DFT results

Compound  Space group  System  Functional  Remark  Result
HgZn5Se6  Pm  -  rSCAN  -  hole mass (harmonic mean over directions) 0.269 m_e
La3Si2N3O4  I-4m2  constrained to the La3Ti2N3O4 lattice  r2SCAN  doubtful  hole mass (harmonic mean over directions) 4.655 m_e
PbMg3O4  I4mm  -  rev-vdW-DF2  -  hole mass (harmonic mean over directions) 1.816 m_e
Mg4Se3S5  P1  -  r2SCAN  doubtful  hole mass (harmonic mean over directions) 0.465 m_e
Mo2W2S3Se5  P3m1  -  PBE+D3(BJ)  -  hole mass (harmonic mean over directions) 1.031 m_e
TiSiC2  R3m  +1.6% strain along the [0001] axis, no transverse cell relaxation  PBEsol  -  hole mass (harmonic mean over directions) 1.422 m_e; energy relative to the unstrained cell 3.367 meV/atom; uniaxial stress, positive in tension 5.775 GPa
Cd5Pb3Te8  Cm  -  PBE  -  hole mass (harmonic mean over directions) 0.661 m_e
aluminum orthoniobate  P2_1/c  -  r2SCAN  -  hole mass (harmonic mean over directions) 1.607 m_e
AlInN2  P3m1  biaxial ε∥ = +1%, (0001) plane  PBEsol  -  hole mass (harmonic mean over directions) 0.403 m_e; energy relative to the unstrained cell 2.497 meV/atom; mean in-plane stress, positive in tension 3.073 GPa
AgAsBr4  C2/m  -  PBE+D3  doubtful  hole mass (harmonic mean over directions) 1.610 m_e
ScInN2  R-3m  -  PBEsol  -  hole mass (harmonic mean over directions) 0.402 m_e; shear modulus (Hill average) 110.2 GPa; Young's modulus (Hill average) 278.3 GPa; elastic constant C11 384.3 GPa; elastic constant C12 113.9 GPa
chromic anhydride  Ama2  biaxial ε∥ = -2.4%, (001) plane  vdW-DF2  doubtful  hole mass (harmonic mean over directions) 2.594 m_e
hexagonal yttrium oxide sulfide  P-3m1  biaxial ε∥ = +2%, (11-20) plane  LDA  -  hole mass (harmonic mean over directions) 0.871 m_e
α-trilithium hexahydroaluminate  -  +3% strain along the [0001] axis, no transverse cell relaxation  PBE+D3(BJ)  -  hole mass (harmonic mean over directions) 0.979 m_e
MoWO6  Imma  -  PBE+U  doubtful  hole mass (harmonic mean over directions) 1.633 m_e
AlB5N3P3  Cm  -0.8% biaxial strain in the (001) plane  GFN1-xTB (tight binding)  doubtful  hole mass (harmonic mean over directions) 0.498 m_e